With DFT-r2SCAN, we obtain for InZnRh₄Sc₂ in R3̄m a DOS near EF (about ±0.2 eV) of 0.318 states/eV per atom, a G_Hill of 73.68 GPa, a VRH-averaged elastic modulus E of 192.6 GPa, an elastic tensor component C11 of 270.4 GPa, an elastic tensor component C12 of 118.2 GPa and an elastic tensor component C13 of 110.8 GPa.